the reactant complex of the gas-phase insertion HfI4 + SiHCl → Hf(SiHClI)I3, singlet | PW6B95-D3(BJ)//ωB97X-D3(BJ) (remark: not checked against measurements) | enthalpy relative to the separated reactants at 298 K: -89.1 kJ mol⁻¹
the reactant complex of the gas-phase abstraction Rh(EtCp)(CO)2 + O → Rh(cyclo[C(CHCH3)CHCHCHCH])(CO)2 + OH, triplet | r2SCAN-D4//ωB97X-D3(BJ) (remark: not checked against measurements) | enthalpy relative to the separated reactants at 298 K: -83.4 kJ mol⁻¹